Simulation summary

Compound & System & Functional & Normal translational energy of SiF at t = 114.76 fs [eV] \\
\hline
(111)-oriented Si slab terminated with one H per top atom and then given 7.8 F-for-H substitutions per nm² & recoil ejection of SiF from the surface, single trajectory, recoil energy 7.607 eV, whole SiF group kicked along the outward surface normal, 3 Si–Si bonds to the surface, group's Si atom 1.61 Å below the topmost atom, 1.15 nm² cell, 0 K & r²SCAN molecular dynamics & 0.94 \\